Task: estimate the DFT (PBEsol) result for rhombohedral LaGaO3 [R-3c] (remark: doubtful).
Answer: hole eff. mass (directional harmonic avg.) 1.286 m_0

Task: estimate the rVV10 result for C$_6$F$_8$O$_4$ [P-1, No. 2] (at 6 GPa).
Answer: distance from carbon to the furthest atom in its first coordination sphere 1.471 Å and (V − V$_0$)/V$_0$ -19.10 %

Task: estimate the HSE12 result for Y$_3$Si [Pm-3m, No. 221].
Answer: DOS within ~0.4 eV of E$_F$ 0.999 states/eV per atom

Task: estimate the r2SCAN+D3(BJ) result for Zr$_4$N$_4$AtI$_3$ [Fmm2, No. 42].
Answer: length of lattice vector a 7.518 Å, lattice constant b 8.208 Å, c 19.09 Å, density 5.703 g cm⁻³ and ⟨d$_{NN}$⟩ 2.426 Å

Task: estimate the DFT (r2SCAN) result for BaGe$_7$P$_{12}$ [R-3, No. 148].
Answer: formation energy -0.2 eV per atom

Task: estimate the WC result for RuMn2Al3 [P4/mmm].
Answer: net magnetization 0.7 μB/atom

Task: estimate the DFT (r2SCAN) result for Mg2NiCu [Fm-3m].
Answer: formation energy -0.1 eV per atom

Q: What does PET-OMAD-S (machine-learned potential) give for In$_8$P$_7$Sb [P-4m2, No. 115]?
A: The G$_{VRH}$ is 29.07 GPa, the Hill-averaged Young's modulus is 75.29 GPa, the elastic modulus C$_{11}$ is 106.7 GPa, the elastic modulus C$_{12}$ is 28.79 GPa, the elastic modulus C$_{13}$ is 48.62 GPa and the elastic modulus C$_{33}$ is 85.99 GPa.

Task: estimate the r2SCAN+rVV10 result for Mg$_2$CdGeS$_4$ [Cm, No. 8] (+3% biaxial strain in the (001) plane) (remark: doubtful: two programs disagree under rev-vdW-DF2).
Answer: shortest center-to-vertex distance in the Ge coordination polyhedron 2.453 Å

Q: What does DFT (PBEsol) give for MgIrLi2 [P4/mmm]?
A: The formation energy is 0.0 eV per atom.

Q: What does rVV10 give for UO$_2$Br [Cmcm, No. 63] (+0.8% uniaxial strain along [100])?
A: The net magnetization is 0.2 μB/atom.

Q: What does optB88-vdW+SOC give for Co3IrNi2 [P2/m]?
A: The net magnetization is 1.0 μB/atom.

Task: estimate the DFT (r2SCAN) result for Pu$_2$SOF$_2$ [P-4m2, No. 115] (P-4m2 order with 100% unlike pairs).
Answer: maximum site-projected spin moment 4.545 μ_B and energy difference ΔE with respect to the P-4m2 arrangement having 33% dissimilar-atom pairs -188.4 meV per atom

Q: What does DFT (PBEsol) give for C$_{13}$H$_{11}$Br$_2$N$_2$Sb [Cm, No. 8]?
A: The lowest q = 0 optical phonon frequency ν$_{opt}$ (minus sign if imaginary) is 35.52 cm-1, the mean electronic dielectric constant ε$_∞$ is 3.352 and the zero-frequency electronic refractive index (directional average) is 1.831.

Task: estimate the PET-OMat-S+D3(BJ) (machine-learned potential) result for KBaHgSb [P-43m, No. 215].
Answer: polycrystalline P-wave velocity 2.668 km/s, transverse elastic wave velocity in the polycrystal 1.621 km/s and Debye temperature from elastic constants 162.6 K

Task: estimate the DFT (r2SCAN) result for V$_5$Ru$_3$ [P4/mmm, No. 123] (+2.25% biaxial strain in the (001) plane).
Answer: average volume per atom 14 A^3/atom

Task: estimate the DFT (PBEsol) result for Cu3BiSe4 [C2/m].
Answer: DOS within ~0.2 eV of E$_F$ 0.407 states/eV per atom

Task: estimate the hybrid DFT (HSE06) result for Magnéli phase V$_9$O$_{17}$ (+0.75% biaxial strain in the (001) plane).
Answer: net magnetization 0.4 μB/atom

Q: What does PET-OMat-S (machine-learned potential) give for Mn2Pt3Pd3 [P1] (remark: doubtful)?
A: The average volume per atom is 15 A^3/atom.

Q: What does DFT (r2SCAN) give for CdMgSe$_2$ [P3m1, No. 156]?
A: The calculated lowest direct bandgap is 1.800 eV.

Task: estimate the DFT (PBEsol) result for SrAuZn$_2$Ga [I4mm, No. 107].
Answer: calculated energy gap 0.0 eV

Q: What does DFT (PBEsol) give for Co$_6$SiGe$_3$ [Cm, No. 8] (-2.4% uniaxial strain along [001])?
A: The average volume per atom is 12 A^3/atom.

Q: What does r2SCAN+D3(BJ) give for TaMo4Se10 [P1] (at 1.5 GPa)?
A: The length of lattice vector a is 5.766 Å, the lattice constant b is 6.526 Å, the c is 8.806 Å, the density is 7.518 g cm⁻³, the ⟨d$_{NN}$⟩ is 2.522 Å and the shortest center-to-vertex distance in the Ta coordination polyhedron is 2.549 Å.

Q: What does AM05 give for Rb$_3$ReO$_4$ [Imm2, No. 44] (+2.4% uniaxial strain along [001], other dimensions held)?
A: The uniaxial stress (tension positive) is 0.571 GPa.